Computed values

Calculations on V3B7 (C2/m, #12) with r²SCAN yield a crystallographic density D_x of 4.74 g/cm^3, an atomization energy per atom of 6.41 eV/atom and a DOS at the Fermi level of 0.23 per eV per atom.
Calculations on FeDyB4 (Pbam, #55) with r²SCAN yield a crystallographic density D_x of 7.59 g/cm^3, an E_compound − E_competing phases of -31 meV atom⁻¹ and a DOS at the Fermi level of 0.20 per eV per atom.
Calculations on TaRb2CsTe4 (Pnma, #62) with r2SCAN+rVV10 yield a crystallographic density D_x of 4.83 g/cm^3, an E_compound − E_competing phases of -4 meV atom⁻¹ and an atomization energy per atom of 3.60 eV/atom.
With r2SCAN+rVV10, we obtain for Ge5P12Te5 (Pm, #6) a crystallographic density D_x of 4.36 g/cm^3, an E_compound − E_competing phases of 39 meV atom⁻¹, an atomization energy per atom of 3.42 eV/atom and a DOS at the Fermi level of 0.04 per eV per atom.
Calculations on LuRbF4 (Pmma, #51) with r²SCAN yield a crystallographic density D_x of 5.23 g/cm^3, an E_compound − E_competing phases of 32 meV atom⁻¹ and an atomization energy per atom of 5.36 eV/atom.
Calculations on InCs3Sb2 (C2/m, #12) with r2SCAN+rVV10 yield a crystallographic density D_x of 4.77 g/cm^3, an E_compound − E_competing phases of -6 meV atom⁻¹ and an atomization energy per atom of 2.37 eV/atom.
Calculations on Ta4Be2C5 (P-3m1) with r²SCAN yield a crystallographic density D_x of 12.12 g/cm^3, an E_compound − E_competing phases of 19 meV atom⁻¹, an atomization energy per atom of 7.61 eV/atom and a DOS at the Fermi level of 0.20 per eV per atom.
With r²SCAN, we obtain for Ta2Cu3Ag3Te8 (R3m, #160) a crystallographic density D_x of 6.65 g/cm^3, an E_compound − E_competing phases of 12 meV atom⁻¹ and an atomization energy per atom of 3.69 eV/atom.
With r²SCAN, we obtain for RuBeGe (I4mm) a crystallographic density D_x of 8.45 g/cm^3, an E_compound − E_competing phases of 34 meV atom⁻¹ and an atomization energy per atom of 4.98 eV/atom.
Calculations on Pd2MnScSb2 (P-4m2, #115) with r²SCAN yield a crystallographic density D_x of 7.44 g/cm^3, an E_compound − E_competing phases of 27 meV atom⁻¹, an atomization energy per atom of 4.21 eV/atom and a DOS at the Fermi level of 0.25 per eV per atom.
With r²SCAN, we obtain for WHfRbCsB2O9 (Cc, #9) a crystallographic density D_x of 4.45 g/cm^3, an E_compound − E_competing phases of 32 meV atom⁻¹ and an atomization energy per atom of 6.30 eV/atom.
Calculations on ZnBeTe2 (P-4m2) with r²SCAN yield a crystallographic density D_x of 5.36 g/cm^3, an E_compound − E_competing phases of 19 meV atom⁻¹ and an atomization energy per atom of 2.95 eV/atom.
With r²SCAN, we obtain for GaZnGeN3 (P21, #4) a crystallographic density D_x of 6.08 g/cm^3, an E_compound − E_competing phases of 14 meV atom⁻¹ and an atomization energy per atom of 4.16 eV/atom.
Calculations on LiTi3Pd2O (Fd-3m) with r²SCAN yield a crystallographic density D_x of 6.75 g/cm^3, an E_compound − E_competing phases of 91 meV atom⁻¹, an atomization energy per atom of 4.90 eV/atom and a DOS at the Fermi level of 0.79 per eV per atom.
In experiments on BeS (F-43m), the density is 2.36 g/cm³ (cubic, 298 K) and the cohesive energy is 824 kJ/mol (heats of formation). With r²SCAN, we obtain for zinc-blende BeS (F-43m) a crystallographic density D_x of 2.36 g/cm^3, an E_compound − E_competing phases of -1222 meV atom⁻¹ and an atomization energy per atom of 4.60 eV/atom.
Calculations on Al3Ga2YLa2O12 (I41/acd, #142) with r²SCAN yield a crystallographic density D_x of 5.48 g/cm^3, an E_compound − E_competing phases of 42 meV atom⁻¹ and an atomization energy per atom of 6.34 eV/atom.
With r2SCAN+U, we obtain for Be4CuO5 (P-4m2, #115) a crystallographic density D_x of 3.94 g/cm^3 and an E_compound − E_competing phases of 23 meV atom⁻¹.
With r2SCAN+rVV10, we obtain for AgBS2 (I-42d, #122) a crystallographic density D_x of 4.76 g/cm^3, an E_compound − E_competing phases of 22 meV atom⁻¹ and an atomization energy per atom of 4.25 eV/atom.
With r²SCAN, we obtain for Bi2Rb6O (R-3, #148) a crystallographic density D_x of 4.40 g/cm^3, an E_compound − E_competing phases of 99 meV atom⁻¹ and an atomization energy per atom of 1.96 eV/atom.
Calculations on HfIn2O5 (Pnma, #62) with r²SCAN yield a crystallographic density D_x of 7.91 g/cm^3, an E_compound − E_competing phases of 109 meV atom⁻¹ and an atomization energy per atom of 5.64 eV/atom.
Calculations on NaAlSbAs3 (Pnma) with r2SCAN+rVV10 yield a crystallographic density D_x of 4.47 g/cm^3, an E_compound − E_competing phases of 16 meV atom⁻¹ and an atomization energy per atom of 3.18 eV/atom.
With r²SCAN, we obtain for Cu2In3Sn (Fmm2) a crystallographic density D_x of 8.29 g/cm^3, an E_compound − E_competing phases of 69 meV atom⁻¹, an atomization energy per atom of 3.03 eV/atom and a DOS at the Fermi level of 0.29 per eV per atom.
When V3N (phase not stated) is measured, the density is 5.987 g/cm³ (X-ray density). Calculations on V3N (P21, #4) with r²SCAN yield a crystallographic density D_x of 6.17 g/cm^3, an atomization energy per atom of 5.50 eV/atom and a DOS at the Fermi level of 0.544 per eV per atom.
Calculations on Be2NiCo (P4/mmm, #123) with r²SCAN yield a crystallographic density D_x of 6.58 g/cm^3, an E_compound − E_competing phases of 6 meV atom⁻¹, an atomization energy per atom of 4.59 eV/atom and a DOS at the Fermi level of 0.42 per eV per atom.
Calculations on V2NaCsSi4O12 (C2/m, #12) with r2SCAN+U yield a crystallographic density D_x of 3.63 g/cm^3 and an E_compound − E_competing phases of 26 meV atom⁻¹.
With r²SCAN, we obtain for Nb13ZrSc (I4mm, #107) a crystallographic density D_x of 7.92 g/cm^3, an E_compound − E_competing phases of 35 meV atom⁻¹, an atomization energy per atom of 6.19 eV/atom and a DOS at the Fermi level of 1.40 per eV per atom.
Calculations on PtPbS3 (Pnma, #62) with r2SCAN+rVV10 yield a crystallographic density D_x of 8.00 g/cm^3, an E_compound − E_competing phases of 29 meV atom⁻¹ and an atomization energy per atom of 4.20 eV/atom.
Calculations on Sn2GaSi2 (I-4, #82) with r2SCAN+rVV10 yield a crystallographic density D_x of 4.62 g/cm^3, an E_compound − E_competing phases of 187 meV atom⁻¹, an atomization energy per atom of 3.73 eV/atom and a DOS at the Fermi level of 0.40 per eV per atom.
With r2SCAN+rVV10, we obtain for Y3SrTe4 (I4/mmm, #139) a crystallographic density D_x of 5.88 g/cm^3, an E_compound − E_competing phases of 70 meV atom⁻¹, an atomization energy per atom of 4.73 eV/atom and a DOS at the Fermi level of 0.48 per eV per atom.
Calculations on ScWMoB6 (P3m1) with r²SCAN yield a crystallographic density D_x of 7.71 g/cm^3, an E_compound − E_competing phases of 45 meV atom⁻¹, an atomization energy per atom of 6.68 eV/atom and a DOS at the Fermi level of 0.23 per eV per atom.
Calculations on Cd3HgAs2Br2 (Pmma, #51) with r2SCAN+rVV10 yield a crystallographic density D_x of 5.91 g/cm^3, an E_compound − E_competing phases of 26 meV atom⁻¹ and an atomization energy per atom of 2.18 eV/atom.
Calculations on SnV3O8 (P1) with r2SCAN+U yield a crystallographic density D_x of 5.34 g/cm^3 and an E_compound − E_competing phases of 32 meV atom⁻¹.